Calculated properties

| formula | symmetry | case | method | remark | ⁹¹Zr anisotropic hyperfine coupling constant b (A∥ = a + 2b) [MHz] |
|---|---|---|---|---|---|
| monoclinic hafnium oxide | P21/c | zirconium–zirconium defect pair (Zr(Hf)–Zr(Hf)), charge -1, spin 1/2, about C1 symmetry, nucleus: Zr with 7 O at 2.10 to 2.27 Å, part of the defect, 3.29 Å from the atom with the most spin | DD-PBE0 on HSE06 geometries | hardly checked against measurements for such a metal; the orbital term is left out, and may be large; the isotropic part lacks core polarization | -9.61 |
| monoclinic zirconia | P21/c | nitrogen–chlorine defect pair (N(O)–Cl(O)), charge -1, spin 1/2, on the O site with 4 Zr at a mean 2.21 Å and the O site with 3 Zr at a mean 2.09 Å, about C1 symmetry, nucleus: Zr with 7 O at 2.06 to 2.30 Å, 5.56 Å from the atom with the most spin | r2SCAN on HSE06 geometries | hardly checked against measurements for such a metal; the orbital term is left out, and may be large; the isotropic part lacks core polarization; in a test radical the isotropic part was over 25% off the all-electron value | 0.35 |
| HZO (HfZrO4) | Pc | yttrium–fluorine defect pair (Y(Zr)–F(O)), polar orthorhombic phase, Hf and Zr in alternate (001) planes, charge -1, spin 1/2, on the O site with 1 Hf and 2 Zr at a mean 2.11 Å, about C1 symmetry, nucleus: Zr with 6 O at 2.11 to 2.40 Å and 1 F at 2.19 Å, with the most spin | HSE | hardly checked against measurements for such a metal; this charge is never the stable one; the orbital term is left out, and may be large; the isotropic part lacks core polarization | -13.4 |
| wurtzite aluminum nitride | - | zirconium–calcium defect pair (Zr(Al)–Ca(Al)), charge +1, spin 1/2, about C1 symmetry, nucleus: Zr with 4 N at 1.99 to 2.07 Å, part of the defect, 4.73 Å from the atom with the most spin | r2SCAN on HSE06 geometries | the isotropic part lacks core polarization; in a test radical the isotropic part was over 25% off the all-electron value | -0.06 |
| zircon (ZrSiO4) | - | hydrogen–lanthanum defect pair (H(i)–La(Zr)), charge +1, spin 1/2, about C1 symmetry, nucleus: Zr with 8 O at 2.06 to 2.30 Å, 2.22 Å from the atom with the most spin | HSE | this charge is never the stable one; the isotropic part lacks core polarization | 0.55 |
| monoclinic gallium oxide | - | zirconium–calcium defect pair (Zr(Ga)–Ca(Ga)), charge +1, spin 1/2, on the Ga site with 6 O at a mean 2.00 Å and the Ga site with 6 O at a mean 2.00 Å, about C1 symmetry, nucleus: Zr with 6 O at 1.96 to 2.18 Å, part of the defect, 5.15 Å from the atom with the most spin | PBEsol on HSE06 geometries | the isotropic part lacks core polarization | -0.05 |